Ni adatom adsorbed above the outer Se atomic plane of free-standing monolayer Janus 2H-MoSSe by r2SCAN+rVV10 (remark: not checked against measurements) → binding energy of the free neutral atom to the sheet (positive if bound) 2.74 eV